We ran PBEsol+SOC on the (11-20) surface of hexagonal Gd2O3 [P-3m1] (5.6 Å film) and found that its maximum local spin moment is 6.730 Bohr magnetons and its max. abs. orbital moment on a single atom is 0.026 Bohr magnetons.